compound & space group & case & method & remark & formation energy [eV/atom] \\
\hline
Ti$_3$Ni$_2$Pt$_2$Bi$_4$ & C2 & - & LAK & doubtful: it includes the strain energy of another functional's geometry & -0.3 \\
Pt$_2$Ni$_2$Cu$_3$Ru & I4mm & - & r2SCAN-L & doubtful: it includes the strain energy of another functional's geometry & 0.1 \\
NbAu$_2$ & I4/mmm & - & OFR2 & - & -0.2 \\
Mg$_2$MnCdS$_2$Te$_2$ & Cm & - & DFT-r2SCAN & - & -1.0 \\
Hf$_5$MnRh$_4$ & P4/mmm & - & MACE-MPA-0 (machine-learned potential) & - & -0.8 \\
Sr$_4$Ir$_2$Cd$_3$In & Cm & - & DFT-r2SCAN & - & -0.3 \\
BaPdP & P63/mmc & - & MACE-MPA-0 (machine-learned potential) & - & -0.9 \\
K$_5$AuCl$_4$ & C2/m & - & DFT (LDA) & doubtful: it includes the strain energy of another functional's geometry & -1.7 \\
ScSbS$_3$ & P2$_1$/m & - & rVV10 & - & -1.2 \\
Co$_2$Pt$_2$Cu$_3$ & R3m & - & DFT-r2SCAN & - & 0.0 \\
TlCuTiTe$_3$ & P2$_1$/m & - & r2SCAN+SOC & doubtful: it includes the strain energy of another functional's geometry & -0.5 \\
YbNi2B2C & I4/mmm & - & DFT-HSE06 & doubtful: it includes the strain energy of another functional's geometry & -0.3 \\
SrBi2O4 & C2/m & - & r2SCAN+rVV10 & doubtful: it includes the strain energy of another functional's geometry & -1.9 \\
BaAg$_2$SnS$_2$Se$_2$ & C2 & - & DFT-PBEsol & - & -0.8 \\
Ag2CuSbTe4 & I-42m & - & DFT-r2SCAN & - & -0.1 \\
In$_2$GaAlN$_2$P$_2$ & P1 & - & DFT-PBEsol & doubtful: it relaxed to a cell whose proportions differ from the given one's by over 8% & -0.2 \\
Ge$_4$Zn$_2$O$_4$BrCl$_3$ & P1 & - & GAM & doubtful: it includes the strain energy of another functional's geometry & -1.0 \\
Pb$_4$CdS$_3$Se$_2$ & R3m & - & r2SCAN+rVV10+SOC & doubtful: it includes the strain energy of another functional's geometry & -0.6 \\
WAlO$_4$ & Cmmm & - & DFT-PBEsol & - & -2.5 \\
Ti$_2$VSn$_2$S$_{10}$ & C2/m & nanosheet, 1 ML & DFT-r2SCAN & doubtful: it includes the strain energy of another functional's geometry & -1.0 \\
Co$_2$PdNi & I$\bar{4}$m2 & - & PET-OMat-S (machine-learned potential) & - & 0.1 \\
Hf$_2$Al & P6$_3$/mmc & - & r2SCAN-L & - & -0.3 \\
Na$_2$LaSbS$_4$ & P2/m & - & DFT-HSE06 & - & -1.4 \\
Ba3Ca4 & I4/mmm & - & DFT-r2SCAN & - & 0.0 \\
Ca$_2$Cu$_4$Ga$_3$Si & P$\bar{4}$m2 & - & DFT-r2SCAN & - & -0.3 \\
SnGeIn$_4$Te$_8$ & P2/m & - & rev-vdW-DF2 & - & -0.2 \\
Ba2Sr2Ca3 & P-1 & - & DFT-PBEsol & - & 0.0 \\
Ag$_8$Sn & I4/mmm & - & r2SCAN+SOC & doubtful: it includes the strain energy of another functional's geometry & 0.0 \\
SrAuSbTe$_3$ & P2$_1$/m & - & DFT-HSE06 & - & -0.7 \\
LaCu$_2$GaGe & P4/nmm & - & DFT (LDA) & doubtful: it includes the strain energy of another functional's geometry & -0.5 \\
W$_2$O$_3$I$_4$ & C2/m & - & r2SCAN+rVV10 & - & -1.3 \\
Hf$_2$ZrC$_2$N & P3m1 & - & DFT (LDA) & doubtful: it includes the strain energy of another functional's geometry & -1.5 \\